Simulation summary

With DFT (r2SCAN), we obtain for Ga₄BP₄Sb (space group R3m, rhombohedral) (at 9 GPa) a lattice constant a of 3.701 Å, a lattice constant c of 46.37 Å, a density of 4.849 g/cm³, a mean distance to the nearest neighbour of 2.253 Å, a shortest distance from Ga to its first shell of neighbours of 2.252 Å and a longest distance from Ga to its first shell of neighbours of 2.457 Å.